Calculations on the (001) surface of Ba2SnTe2S2 (P21/m) (ending in Ba over Te) with r2SCAN+rVV10 yield an out-of-plane displacement of outer barium atoms (positive away from the slab centre) of -0.35 Å. Calculations on hexagonal dihafnium sulfide (10-11) (P6_3/mmc) (outermost layer HfS, subsurface Hf) with r²SCAN yield an out-of-plane displacement of outer hafnium atoms (positive away from the slab centre) of -0.08 Å and an out-of-plane displacement of outer sulfur atoms (positive away from the slab centre) of 0.13 Å.